At the r²SCAN level, an O atom (bonded to 3 In and 1 Zn; 4.00 Å from the defect) at an O vacancy holding one H (charge -1; as H on metal; the missing O was bonded to 4 In; nearest metals In at 1.9 Å, In at 2.0 Å, In at 2.3 Å, In at 2.9 Å and Zn at 3.7 Å) in amorphous In-Zn mixed oxide with a molar In-to-Zn ratio of 5:1 (remark: not checked against measurements; a learned potential made the glass; it may ionize in a larger cell; metals trap two of the electrons, and in HSE06 such forms are almost never as stable as charge +1; without the cell's charged background, about 0.2 eV higher per unit of positive charge; with the core hole its sign may differ) shows an initial-state O 1s binding-energy shift (relative to its element's mean in the defect-free film) of 0.14 eV and an initial-state O 1s binding-energy shift (relative to the same atom without the defect) of 0.13 eV.
According to r²SCAN, an O atom (bonded to 4 Zn; 3.44 Å from the defect) at interstitial H (charge +1; as a hydroxyl; nearest metals Zn at 2.2 Å, Zn at 2.4 Å, Zn at 2.4 Å, Zn at 2.7 Å and In at 2.7 Å) in amorphous In-Zn mixed oxide with a molar In-to-Zn ratio of 1:5 (remark: not checked against measurements; a learned potential made the glass; includes a lasting rearrangement of the glass; without the cell's charged background, about 0.2 eV higher per unit of positive charge; with the core hole its sign may differ) has an initial-state O 1s binding-energy shift (relative to its element's mean in the defect-free film) of 0.31 eV and an initial-state O 1s binding-energy shift (relative to the same atom without the defect) of 0.23 eV.
According to r²SCAN, an O atom (bonded to 2 Ga and 1 Zn; 3.50 Å from the defect) at an O vacancy with one H 2.2 Å away (charge -1; as H on metal; the missing O was bonded to 1 Ga and 3 Zn; the metals nearest to the vacant site are Zn at 1.5 Å, Zn at 1.9 Å, Zn at 2.1 Å, Ga at 2.3 Å and Ga at 3.4 Å) in amorphous Ga-Zn oxide (Ga:Zn = 1:1) (remark: not checked against measurements; a learned potential made the glass; the structure isn't a minimum in HSE06; metals trap two of the electrons; without the cell's charged background, about 0.2 eV higher per unit of positive charge; with the core hole its sign may differ) has an initial-state O 1s binding-energy shift (relative to its element's mean in the defect-free film) of -0.03 eV and an initial-state O 1s binding-energy shift (relative to the same atom without the defect) of 0.07 eV.
At the r²SCAN level, an O atom (bonded to 3 Ga; 2.79 Å from the defect) at an O vacancy holding one H (charge +1; as H on metal; the missing O was bonded to 3 Ga; nearest metals Ga at 1.7 Å, Ga at 1.9 Å, Ga at 2.3 Å, Ga at 3.0 Å and Ga at 3.7 Å) in amorphous Ga2O3 (remark: not checked against measurements; a learned potential made the glass; without the cell's charged background, about 0.2 eV higher per unit of positive charge; with the core hole its sign may differ) shows an initial-state O 1s binding-energy shift (relative to its element's mean in the defect-free film) of 0.19 eV and an initial-state O 1s binding-energy shift (relative to the same atom without the defect) of 0.12 eV.
At the r²SCAN level, an O atom (bonded to 1 In and 3 Zn; 3.98 Å from the defect) at interstitial H (charge -1; as a hydroxyl; nearest metals Zn at 2.5 Å, Zn at 2.6 Å, Zn at 2.7 Å, Zn at 2.7 Å and In at 2.9 Å) in amorphous In-Zn mixed oxide with a molar In-to-Zn ratio of 1:3 (remark: not checked against measurements; a learned potential made the glass; it may ionize in a larger cell; metals trap two of the electrons, and in HSE06 such forms are almost never as stable as charge +1; includes a lasting rearrangement of the glass; without the cell's charged background, about 0.2 eV higher per unit of positive charge; with the core hole its sign may differ) shows an initial-state O 1s binding-energy shift (relative to its element's mean in the defect-free film) of 0.02 eV and an initial-state O 1s binding-energy shift (relative to the same atom without the defect) of 0.08 eV.
At the r²SCAN level, an O atom (bonded to 3 In and 1 Zn; 3.78 Å from the defect) at an O vacancy holding one H (charge -1; as H on metal; the missing O was bonded to 1 Ga and 3 Zn; nearest metals Zn at 1.5 Å, Ga at 1.7 Å, Zn at 2.0 Å, Zn at 2.3 Å and Ga at 3.5 Å) in amorphous In-Ga-Zn-O (In:Ga:Zn = 1:3:6) (remark: not checked against measurements; a learned potential made the glass; metals trap two of the electrons, and in HSE06 such forms are almost never as stable as charge +1; without the cell's charged background, about 0.2 eV higher per unit of positive charge; with the core hole its sign may differ) shows an initial-state O 1s binding-energy shift (relative to its element's mean in the defect-free film) of -0.29 eV and an initial-state O 1s binding-energy shift (relative to the same atom without the defect) of -0.13 eV.
According to r²SCAN, an O atom (neighbours Ga at 1.83 Å (which has 5 O), Ga at 1.86 Å (4 O), Ga at 1.92 Å (4 O); 2.37 Å from the defect) at an O vacancy holding one H (charge -1; as H on metal; the missing O was bonded to 2 Ga and 1 Zn; nearest metals Ga at 1.4 Å, Ga at 1.8 Å, Zn at 2.8 Å, Ga at 3.2 Å and Ga at 3.3 Å) in amorphous Ga-Zn mixed oxide with a molar Ga-to-Zn ratio of 5:1 (remark: not checked against measurements; a learned potential made the glass; metals trap two of the electrons; without the cell's charged background, about 0.2 eV higher per unit of positive charge; with the core hole its sign may differ) has an initial-state O 1s binding-energy shift (relative to its element's mean in the defect-free film) of -0.29 eV and an initial-state O 1s binding-energy shift (relative to the same atom without the defect) of -1.23 eV.
At the r²SCAN level, an O atom (bonded to 2 In and 1 Ga; 3.86 Å from the defect) at an O vacancy (charge +2; the missing O was bonded to 1 In and 2 Ga; nearest metals Ga at 1.9 Å, Ga at 2.1 Å, In at 2.1 Å, In at 3.3 Å and Ga at 3.5 Å) in amorphous In-Ga-Zn oxide (In:Ga:Zn = 3:2:1) (remark: not checked against measurements; a learned potential made the glass; includes a lasting rearrangement of the glass; without the cell's charged background, about 0.2 eV higher per unit of positive charge; with the core hole its sign may differ) shows an initial-state O 1s binding-energy shift (relative to its element's mean in the defect-free film) of -0.18 eV and an initial-state O 1s binding-energy shift (relative to the same atom without the defect) of 0.62 eV.
At the r²SCAN level, an O atom (bonded to 1 Ga and 3 Zn; 3.60 Å from the defect) at interstitial H (charge -1; as a hydroxyl; nearest metals Zn at 2.4 Å, Zn at 2.5 Å, Zn at 2.5 Å, Ga at 2.5 Å and Zn at 2.9 Å) in amorphous In-Ga-Zn-O (In:Ga:Zn = 1:1:2) (remark: not checked against measurements; a learned potential made the glass; it may ionize in a larger cell; metals trap two of the electrons, and in HSE06 such forms are almost never as stable as charge +1; without the cell's charged background, about 0.2 eV higher per unit of positive charge; with the core hole its sign may differ) shows an initial-state O 1s binding-energy shift (relative to its element's mean in the defect-free film) of 0.34 eV and an initial-state O 1s binding-energy shift (relative to the same atom without the defect) of 0.05 eV.
According to r²SCAN, an O atom (bonded to 2 Ga and 1 Zn; 3.77 Å from the defect) at interstitial H (charge -1; as H on metal; nearest metals Ga at 1.6 Å, Ga at 2.3 Å, Ga at 2.5 Å, Ga at 2.7 Å and Ga at 3.0 Å) in amorphous In-Ga-Zn-O (In:Ga:Zn = 2:3:1) (remark: not checked against measurements; a learned potential made the glass; usually not the lowest form at this charge; without the cell's charged background, about 0.2 eV higher per unit of positive charge; with the core hole its sign may differ) has an initial-state O 1s binding-energy shift (relative to its element's mean in the defect-free film) of -0.08 eV and an initial-state O 1s binding-energy shift (relative to the same atom without the defect) of -0.01 eV.
At the r²SCAN level, an O atom (bonded to 3 Ga and 1 Zn; 2.96 Å from the defect) at an O vacancy with one H 2.6 Å away (charge -1; as H on metal; the missing O was bonded to 1 Ga and 3 Zn; the metals nearest to the vacant site are Ga at 1.5 Å, Zn at 1.7 Å, Zn at 1.8 Å, Zn at 3.0 Å and Ga at 3.3 Å) in amorphous In-Ga-Zn-O (In:Ga:Zn = 1:3:2) (remark: not checked against measurements; a learned potential made the glass; metals trap two of the electrons, and in HSE06 such forms are almost never as stable as charge +1; without the cell's charged background, about 0.2 eV higher per unit of positive charge; with the core hole its sign may differ) shows an initial-state O 1s binding-energy shift (relative to its element's mean in the defect-free film) of 0.25 eV and an initial-state O 1s binding-energy shift (relative to the same atom without the defect) of -0.02 eV.
At the r²SCAN level, an O atom (bonded to 3 Ga; 2.47 Å from the defect) at an O vacancy with one H 2.1 Å away (charge -1; as H on metal; the missing O was bonded to 3 Ga; the metals nearest to the vacant site are Ga at 1.7 Å, In at 1.7 Å, Ga at 2.7 Å, Ga at 3.3 Å and Ga at 3.4 Å) in amorphous In-Ga mixed oxide with a molar In-to-Ga ratio of 1:1 (remark: not checked against measurements; a learned potential made the glass; metals trap two of the electrons, and in HSE06 such forms are almost never as stable as charge +1; includes a lasting rearrangement of the glass; without the cell's charged background, about 0.2 eV higher per unit of positive charge; with the core hole its sign may differ) shows an initial-state O 1s binding-energy shift (relative to its element's mean in the defect-free film) of 0.32 eV and an initial-state O 1s binding-energy shift (relative to the same atom without the defect) of -0.17 eV.
At the r²SCAN level, an O atom (bonded to 2 Ga and 2 Zn; 3.01 Å from the defect) at an O vacancy holding two H (charge +2; as one H on metal and a hydroxyl; the missing O was bonded to 4 Zn; nearest metals Zn at 1.8 Å, Zn at 1.9 Å, Zn at 2.1 Å, Zn at 2.4 Å and Zn at 3.4 Å) in amorphous Ga-Zn mixed oxide with a molar Ga-to-Zn ratio of 1:2 (remark: not checked against measurements; a learned potential made the glass; without the cell's charged background, about 0.2 eV higher per unit of positive charge; with the core hole its sign may differ) shows an initial-state O 1s binding-energy shift (relative to its element's mean in the defect-free film) of 0.07 eV and an initial-state O 1s binding-energy shift (relative to the same atom without the defect) of -0.13 eV.
According to r²SCAN, an O atom (bonded to 1 In and 2 Ga; 2.76 Å from the defect) at an O vacancy holding one H (charge +1; as H on metal; the missing O was bonded to 2 In and 1 Ga; nearest metals Ga at 1.9 Å, In at 2.1 Å, In at 2.7 Å, In at 3.3 Å and In at 3.5 Å) in amorphous In-Ga mixed oxide with a molar In-to-Ga ratio of 2:1 (remark: not checked against measurements; a learned potential made the glass; without the cell's charged background, about 0.2 eV higher per unit of positive charge; with the core hole its sign may differ) has an initial-state O 1s binding-energy shift (relative to its element's mean in the defect-free film) of 0.31 eV and an initial-state O 1s binding-energy shift (relative to the same atom without the defect) of 0.11 eV.
According to r²SCAN, an O atom (neighbours Ga at 1.83 Å (which has 4 O), Ga at 1.87 Å (4 O), Zn at 2.00 Å (4 O)) in amorphous Ga-Zn oxide (Ga:Zn = 2:1) (defect-free, quenched sample 5) (remark: not checked against measurements; a learned potential made the glass) has an initial-state O 1s binding-energy shift (relative to its element's mean in the defect-free film) of 0.16 eV.
At the r²SCAN level, an O atom (bonded to 1 In and 2 Ga; 3.04 Å from the defect) at interstitial H (charge -1; as a hydroxyl; nearest metals Ga at 2.4 Å, Ga at 2.7 Å, In at 2.7 Å, Ga at 2.8 Å and In at 3.2 Å) in amorphous In-Ga mixed oxide with a molar In-to-Ga ratio of 1:5 (remark: not checked against measurements; a learned potential made the glass; it may ionize in a larger cell; metals trap two of the electrons, and in HSE06 such forms are almost never as stable as charge +1; without the cell's charged background, about 0.2 eV higher per unit of positive charge; with the core hole its sign may differ) shows an initial-state O 1s binding-energy shift (relative to its element's mean in the defect-free film) of -0.23 eV and an initial-state O 1s binding-energy shift (relative to the same atom without the defect) of -0.18 eV.
At the r²SCAN level, an O atom (bonded to 2 In and 1 Ga; 3.11 Å from the defect) at an O vacancy with one H 3.6 Å away (charge -1; as H on metal; the missing O was bonded to 3 In and 1 Ga; the metals nearest to the vacant site are Zn at 1.5 Å, Ga at 1.6 Å, In at 2.5 Å, Zn at 2.8 Å and Zn at 3.5 Å) in amorphous In-Ga-Zn-O (In:Ga:Zn = 3:1:2) (remark: not checked against measurements; a learned potential made the glass; it may ionize in a larger cell; metals trap two of the electrons, and in HSE06 such forms are almost never as stable as charge +1; without the cell's charged background, about 0.2 eV higher per unit of positive charge; with the core hole its sign may differ) shows an initial-state O 1s binding-energy shift (relative to its element's mean in the defect-free film) of -0.39 eV and an initial-state O 1s binding-energy shift (relative to the same atom without the defect) of -0.10 eV.
According to r²SCAN, an O atom (bonded to 4 Zn; 3.19 Å from the defect) at an O vacancy with one H 3.5 Å away (charge -1; as H on metal; the missing O was bonded to 3 In and 1 Zn; the metals nearest to the vacant site are Zn at 1.5 Å, Zn at 1.7 Å, Zn at 1.8 Å, Zn at 2.4 Å and Zn at 3.2 Å) in a-InGaZnO4 (remark: not checked against measurements; a learned potential made the glass; metals trap two of the electrons, and in HSE06 such forms are almost never as stable as charge +1; includes a lasting rearrangement of the glass; without the cell's charged background, about 0.2 eV higher per unit of positive charge; with the core hole its sign may differ) has an initial-state O 1s binding-energy shift (relative to its element's mean in the defect-free film) of 0.23 eV and an initial-state O 1s binding-energy shift (relative to the same atom without the defect) of 0.09 eV.
At the r²SCAN level, an O atom (bonded to 4 In; 2.79 Å from the defect) at interstitial H (charge +1; as a hydroxyl; nearest metals In at 2.4 Å, In at 2.4 Å, In at 2.8 Å, In at 2.9 Å and In at 2.9 Å) in amorphous In-Ga oxide (In:Ga = 3:1) (remark: not checked against measurements; a learned potential made the glass; without the cell's charged background, about 0.2 eV higher per unit of positive charge; with the core hole its sign may differ) shows an initial-state O 1s binding-energy shift (relative to its element's mean in the defect-free film) of 0.49 eV and an initial-state O 1s binding-energy shift (relative to the same atom without the defect) of 0.03 eV.
At the r²SCAN level, an O atom (bonded to 4 In; 2.89 Å from the defect) at an O vacancy (charge 0; the missing O was bonded to 2 In and 2 Zn; nearest metals Zn at 1.6 Å, Zn at 1.7 Å, In at 2.0 Å, In at 2.3 Å and Ga at 3.3 Å) in amorphous In-Ga-Zn-O (In:Ga:Zn = 5:1:3) (remark: not checked against measurements; a learned potential made the glass; the structure isn't a minimum in HSE06; with the core hole its sign may differ) shows an initial-state O 1s binding-energy shift (relative to its element's mean in the defect-free film) of 0.38 eV and an initial-state O 1s binding-energy shift (relative to the same atom without the defect) of 0.12 eV.
At the r²SCAN level, an O atom (bonded to 2 In, 1 Ga and 1 Zn; 3.50 Å from the defect) at an O vacancy with one H 2.7 Å away (charge -1; as H on metal; the missing O was bonded to 4 In; the metals nearest to the vacant site are In at 1.9 Å, In at 2.3 Å, In at 2.6 Å, In at 2.7 Å and In at 2.8 Å) in amorphous In-Ga-Zn oxide (In:Ga:Zn = 3:1:1) (remark: not checked against measurements; a learned potential made the glass; it may ionize in a larger cell; metals trap two of the electrons, and in HSE06 such forms are almost never as stable as charge +1; without the cell's charged background, about 0.2 eV higher per unit of positive charge; with the core hole its sign may differ) shows an initial-state O 1s binding-energy shift (relative to its element's mean in the defect-free film) of -0.21 eV and an initial-state O 1s binding-energy shift (relative to the same atom without the defect) of 0.51 eV.
At the r²SCAN level, an O atom (bonded to 2 In, 1 Ga and 1 Zn; to 2 In and 2 Ga without the defect; 2.42 Å from the defect) at an O vacancy (charge 0; the missing O was bonded to 1 In and 2 Zn; nearest metals Zn at 1.6 Å, In at 1.6 Å, Zn at 1.9 Å, Ga at 3.4 Å and Ga at 3.6 Å) in amorphous In-Ga-Zn oxide (In:Ga:Zn = 1:2:1) (remark: not checked against measurements; a learned potential made the glass; with the core hole its sign may differ) shows an initial-state O 1s binding-energy shift (relative to its element's mean in the defect-free film) of -0.21 eV and an initial-state O 1s binding-energy shift (relative to the same atom without the defect) of -0.32 eV.
According to r²SCAN, an O atom (bonded to 3 In and 1 Ga; 2.53 Å from the defect) at interstitial H (charge -1; as H on metal; nearest metals Ga at 1.6 Å, In at 2.6 Å, Ga at 2.7 Å, Zn at 2.7 Å and Ga at 2.8 Å) in amorphous In-Ga-Zn-O (In:Ga:Zn = 2:1:1) (remark: not checked against measurements; a learned potential made the glass; usually not the lowest form at this charge; without the cell's charged background, about 0.2 eV higher per unit of positive charge; with the core hole its sign may differ) has an initial-state O 1s binding-energy shift (relative to its element's mean in the defect-free film) of 0.10 eV and an initial-state O 1s binding-energy shift (relative to the same atom without the defect) of -0.17 eV.
According to r²SCAN, an O atom (bonded to 2 In, 1 Ga and 1 Zn; 3.28 Å from the defect) at interstitial H (charge +1; as a hydroxyl; nearest metals In at 2.6 Å, In at 2.7 Å, In at 2.8 Å, In at 2.9 Å and Ga at 3.1 Å) in amorphous In-Ga-Zn-O (In:Ga:Zn = 4:2:3) (remark: not checked against measurements; a learned potential made the glass; without the cell's charged background, about 0.2 eV higher per unit of positive charge; with the core hole its sign may differ) has an initial-state O 1s binding-energy shift (relative to its element's mean in the defect-free film) of 0.62 eV and an initial-state O 1s binding-energy shift (relative to the same atom without the defect) of 0.12 eV.
At the r²SCAN level, an O atom (bonded to 4 In; 2.28 Å from the defect) at an O vacancy (charge +2; the missing O was bonded to 4 In; nearest metals In at 2.1 Å, In at 2.3 Å, In at 2.5 Å, In at 2.6 Å and In at 3.3 Å) in amorphous In-Zn mixed oxide with a molar In-to-Zn ratio of 2:1 (remark: not checked against measurements; a learned potential made the glass; without the cell's charged background, about 0.2 eV higher per unit of positive charge; with the core hole its sign may differ) shows an initial-state O 1s binding-energy shift (relative to its element's mean in the defect-free film) of 0.62 eV and an initial-state O 1s binding-energy shift (relative to the same atom without the defect) of 0.64 eV.
According to r²SCAN, an O atom (bonded to 4 In; 3.45 Å from the defect) at interstitial H (charge -1; as H on metal; nearest metals In at 1.9 Å, In at 2.0 Å, In at 2.9 Å, In at 3.3 Å and In at 3.4 Å) in amorphous In2O3 (remark: not checked against measurements; a learned potential made the glass; the structure isn't a minimum in HSE06; usually not the lowest form at this charge; without the cell's charged background, about 0.2 eV higher per unit of positive charge; with the core hole its sign may differ) has an initial-state O 1s binding-energy shift (relative to its element's mean in the defect-free film) of 0.14 eV and an initial-state O 1s binding-energy shift (relative to the same atom without the defect) of -0.14 eV.
According to r²SCAN, an O atom (neighbours Zn at 1.93 Å (which has 4 O), In at 2.05 Å (5 O), In at 2.13 Å (6 O); 3.23 Å from the defect) at an O vacancy (charge +2; the missing O was bonded to 3 Zn; nearest metals Zn at 2.1 Å, Zn at 2.2 Å, Zn at 2.8 Å, Zn at 2.8 Å and Zn at 3.2 Å) in amorphous In-Zn mixed oxide with a molar In-to-Zn ratio of 1:2 (remark: not checked against measurements; a learned potential made the glass; without the cell's charged background, about 0.2 eV higher per unit of positive charge; with the core hole its sign may differ) has an initial-state O 1s binding-energy shift (relative to its element's mean in the defect-free film) of -0.91 eV and an initial-state O 1s binding-energy shift (relative to the same atom without the defect) of -0.49 eV.
At the r²SCAN level, an O atom (bonded to 1 In and 2 Ga; 3.95 Å from the defect) at interstitial H (charge +1; as a hydroxyl; nearest metals Ga at 2.3 Å, Zn at 2.3 Å, Ga at 2.4 Å, Ga at 2.5 Å and In at 2.8 Å) in amorphous In-Ga-Zn oxide (In:Ga:Zn = 1:4:1) (remark: not checked against measurements; a learned potential made the glass; without the cell's charged background, about 0.2 eV higher per unit of positive charge; with the core hole its sign may differ) shows an initial-state O 1s binding-energy shift (relative to its element's mean in the defect-free film) of 0.42 eV and an initial-state O 1s binding-energy shift (relative to the same atom without the defect) of 0.32 eV.
At the r²SCAN level, an O atom (bonded to 2 In and 2 Ga; 3.50 Å from the defect) at interstitial H (charge -1; as a hydroxyl; nearest metals In at 2.5 Å, In at 2.5 Å, Zn at 2.5 Å, In at 2.8 Å and In at 3.0 Å) in amorphous In-Ga-Zn oxide (In:Ga:Zn = 4:1:1) (remark: not checked against measurements; a learned potential made the glass; metals trap two of the electrons, and in HSE06 such forms are almost never as stable as charge +1; includes a lasting rearrangement of the glass; without the cell's charged background, about 0.2 eV higher per unit of positive charge; with the core hole its sign may differ) shows an initial-state O 1s binding-energy shift (relative to its element's mean in the defect-free film) of -0.01 eV and an initial-state O 1s binding-energy shift (relative to the same atom without the defect) of 0.15 eV.
According to r²SCAN, an O atom (bonded to 1 In, 1 Ga and 2 Zn; 2.52 Å from the defect) at an O vacancy holding one H (charge -1; as H on metal; the missing O was bonded to 2 In and 2 Zn; nearest metals Zn at 1.7 Å, In at 1.8 Å, Zn at 2.0 Å, In at 2.4 Å and In at 3.5 Å) in amorphous In-Ga-Zn-O (In:Ga:Zn = 2:1:3) (remark: not checked against measurements; a learned potential made the glass; it may ionize in a larger cell; metals trap two of the electrons, and in HSE06 such forms are almost never as stable as charge +1; without the cell's charged background, about 0.2 eV higher per unit of positive charge; with the core hole its sign may differ) has an initial-state O 1s binding-energy shift (relative to its element's mean in the defect-free film) of -0.34 eV and an initial-state O 1s binding-energy shift (relative to the same atom without the defect) of 0.19 eV.
According to r²SCAN, an O atom (bonded to 2 In and 2 Zn; 3.13 Å from the defect) at interstitial H (charge -1; as H on metal; nearest metals Zn at 1.7 Å, In at 1.9 Å, Zn at 2.9 Å, Zn at 3.3 Å and Zn at 3.4 Å) in amorphous In-Zn mixed oxide with a molar In-to-Zn ratio of 1:1 (remark: not checked against measurements; a learned potential made the glass; usually not the lowest form at this charge; includes a lasting rearrangement of the glass; without the cell's charged background, about 0.2 eV higher per unit of positive charge; with the core hole its sign may differ) has an initial-state O 1s binding-energy shift (relative to its element's mean in the defect-free film) of 0.24 eV and an initial-state O 1s binding-energy shift (relative to the same atom without the defect) of 0.16 eV.
At the r²SCAN level, an O atom (bonded to 4 Zn; 3.72 Å from the defect) (the lower in shift of 2 such) at an O vacancy (charge +2; the missing O was bonded to 2 Ga and 1 Zn; nearest metals Ga at 2.1 Å, Zn at 2.6 Å, Zn at 3.0 Å, Ga at 3.3 Å and Zn at 3.4 Å) in amorphous Ga-Zn mixed oxide with a molar Ga-to-Zn ratio of 1:5 (remark: not checked against measurements; a learned potential made the glass; without the cell's charged background, about 0.2 eV higher per unit of positive charge; with the core hole its sign may differ) shows an initial-state O 1s binding-energy shift (relative to its element's mean in the defect-free film) of -0.18 eV and an initial-state O 1s binding-energy shift (relative to the same atom without the defect) of 0.02 eV.